cubic Ge6Os7Tm4 (space group Im-3m) was studied in r²SCAN, where its formation energy from the elements equals -0.50 eV per atom.
BaAuGa2Si (space group Imm2) was studied in r²SCAN, where its formation energy from the elements equals -0.49 eV per atom.
tetragonal Ge2Rh2Y (space group P4/nmm) was studied in r²SCAN, where its formation energy from the elements equals -0.92 eV per atom.
Sc4Pd2CuGa (space group R-3m) was studied in r²SCAN, where its formation energy from the elements equals -0.69 eV per atom.
orthorhombic B4CoSc (space group Pbam) was studied in r²SCAN, where its formation energy from the elements equals -0.65 eV per atom.
Within r2SCAN+rVV10, orthorhombic Br2K5O4Sb (space group Amm2) is found to have a formation energy from the elements of -1.77 eV per atom.
Within r2SCAN+rVV10, tetragonal HfSb3Sc2 (space group I4/mmm) is found to have a formation energy from the elements of -0.92 eV per atom.
monoclinic Ba4RhS (space group C2/m) was studied in r2SCAN+rVV10, where its formation energy from the elements equals -0.88 eV per atom.
Within r²SCAN, tetragonal Si2Ta2Y (space group I4/mmm) is found to have a formation energy from the elements of -0.69 eV per atom.
Within r²SCAN, monoclinic AsFrO4Sr (space group P21/m) is found to have a formation energy from the elements of -2.22 eV per atom.
Within r²SCAN, monoclinic Cu2KSc3Se6 (space group C2/m) is found to have a formation energy from the elements of -1.48 eV per atom.
rhombohedral EuInNi5 (space group R-3m) was studied in r²SCAN, where its formation energy from the elements equals -0.18 eV per atom.